Simulation summary

the aqueous half-reaction [TiF4(H2O)2] + e⁻ ⇌ [TiF4(H2O)2]⁻ by LC-ωPBE-D3(BJ)/SMD//B3LYP-D4 with no outer waters and a literature proton hydration energy (remark: the same calculation in ωB97M-V/SMD missed its lab check; the method's mean absolute error on like measurements is 0.44 V) => standard half-cell reduction potential versus SHE -0.42 V
aqueous half-reaction [TiCl₄(H₂O)₂] + e⁻ ⇌ [TiCl₄(H₂O)₂]⁻ by PBE0-D3(BJ)/SMD//B3LYP-D4 with 12 explicit outer waters (remark: the method's mean absolute error on like measurements is 0.19 V) => standard half-cell reduction potential versus SHE 0.46 V